DFT results

According to r2SCAN+rVV10, the band of the C-H stretch of CH bonded to two C and Si (one mode per cell) at the reacting site after the step Si-H* + CoCp2 → Si-C5H5* + CoH(C5H5) on (2×1)-reconstructed Si(100) surface with each dimer atom capped by a single H (1.2 nm² cell) (remark: the product may have lower forms) has a harmonic wavenumber of 3042 cm-1, an anharmonic wavenumber (Morse estimate) of 2912 cm-1 and a harmonic wavenumber with D in place of H of 2238 cm-1.